Simulation summary

r2SCAN+rVV10 with HSE06 band edges gives the point defect Hᵢ in Al₂SbAs (space group I4̄2d) (at the chemical potential limit most favorable to the defect) an E_f(q = +1, EF = E_VBM) of 1.17 eV and an E_f(q = -1, EF = E_VBM) of 2.50 eV.
r2SCAN with HSE06 band edges predicts that La on Al's site in alpha-Al2O3 (space group R-3c) (in the growth that favours it most) has an E_f(q = +1, EF = E_VBM) of 3.45 eV and an E_f(q = 0, EF = E_VBM) of 4.95 eV.
r2SCAN with HSE06 band edges predicts that the point defect Vac_Zn in spinel ZnIn₂O₄ (at the chemical potential limit most favorable to the defect) has an E_f(q = +4, EF = E_VBM) of 2.23 eV, an E_f(q = +2, EF = E_VBM) of 2.98 eV, an E_f(q = -1, EF = E_VBM) of 6.29 eV and an E_f(q = -2, EF = E_VBM) of 7.79 eV.
r2SCAN with HSE06 band edges predicts that Cu vacancy in Cu2InGaO4 (space group P-3m1) (in the growth that favours it most) has an E_f(q = 0, EF = E_VBM) of 1.87 eV and an E_f(q = -1, EF = E_VBM) of 1.98 eV.
r2SCAN with HSE06 band edges gives the point defect Vac_Sn in Zn₂Sn₂AsP₃ (space group C2) (at the chemical potential limit most favorable to the defect) (remark: further charges may be stable) an E_f(q = -4, EF = E_VBM) of 7.87 eV.
r2SCAN with HSE06 band edges gives the point defect Va_O in BaNb₂V₂O₁₁ (space group R3̄m) (position 9d, fractional coordinates 0.5, 0, 0.5, growth limit with the lowest E_form for this defect) (remark: further charges may be stable; By its imaginary polar vibration the perfect crystal would distort at 0 K, and these numbers are for the undistorted form) an E_f(q = +2, EF = E_VBM) of -4.55 eV, an E_f(q = +1, EF = E_VBM) of -0.98 eV and an E_f(q = 0, EF = E_VBM) of 2.60 eV.
r2SCAN+rVV10 with HSE06 band edges predicts that the point defect Si_Ge in Cd₂GeSiAs₄ (space group I4̄) (at the chemical potential limit most favorable to the defect) has an E_f(q = 0, EF = E_VBM) of 0.03 eV.
r2SCAN with HSE06 band edges gives the point defect Geᵢ in Zr₃GeO₈ (space group I4̄2m) (at the chemical potential limit most favorable to the defect) (remark: further charges may be stable) an E_f(q = -2, EF = E_VBM) of 15.50 eV, an E_f(q = -3, EF = E_VBM) of 20.63 eV and an E_f(q = -4, EF = E_VBM) of 25.57 eV.
r2SCAN with HSE06 band edges gives the point defect Ni_Cu in CuAu-ordered CuAlS₂ (at the chemical potential limit most favorable to the defect) an E_f(q = +1, EF = E_VBM) of -0.44 eV, an E_f(q = 0, EF = E_VBM) of 0.38 eV and an E_f(q = -1, EF = E_VBM) of 2.52 eV.
r2SCAN with HSE06 band edges gives the point defect Hᵢ in BaP₈ (space group P1̄) (at the chemical potential limit most favorable to the defect) an E_f(q = +1, EF = E_VBM) of 0.45 eV and an E_f(q = -1, EF = E_VBM) of 2.45 eV.
r2SCAN with HSE06 band edges predicts that the point defect Ga_Zn in BaZnGaF₇ (space group P2₁/c) (at the chemical potential limit most favorable to the defect) (remark: further charges may be stable) has an E_f(q = +1, EF = E_VBM) of -4.86 eV.
r2SCAN+rVV10 with HSE06 band edges predicts that the point defect Sᵢ in InAsS₃ (space group Cmc2₁) (at the chemical potential limit most favorable to the defect) has an E_f(q = +4, EF = E_VBM) of 0.13 eV, an E_f(q = +3, EF = E_VBM) of 0.14 eV, an E_f(q = +2, EF = E_VBM) of -0.04 eV, an E_f(q = +1, EF = E_VBM) of 0.93 eV, an E_f(q = 0, EF = E_VBM) of 0.96 eV and an E_f(q = -1, EF = E_VBM) of 3.27 eV.
r2SCAN+rVV10 with HSE06 band edges predicts that the point defect Hᵢ in K₂AuP (space group Cmcm) (at the chemical potential limit most favorable to the defect) (remark: further charges may be stable) has an E_f(q = +1, EF = E_VBM) of 0.23 eV and an E_f(q = -1, EF = E_VBM) of 2.85 eV.
r2SCAN with HSE06 band edges predicts that the point defect Vac_Ag in CaAg₂O₄ (space group I4₁/a) (Δμ from equilibrium with the host's decomposition products) has an E_f(q = -3, EF = E_VBM) of 11.16 eV.
r2SCAN+rVV10 with HSE06 band edges gives the point defect Sn_Bi in α-Mg₃Bi₂ (space group P3̄m1) (at the chemical potential limit most favorable to the defect) (remark: further charges may be stable) an E_f(q = -1, EF = E_VBM) of 0.51 eV.
r2SCAN+rVV10 with HSE06 band edges gives the point defect Fᵢ in Ca₅Bi₃F (space group I4/mcm) (at the chemical potential limit most favorable to the defect) an E_f(q = 0, EF = E_VBM) of 0.68 eV and an E_f(q = -1, EF = E_VBM) of 0.68 eV.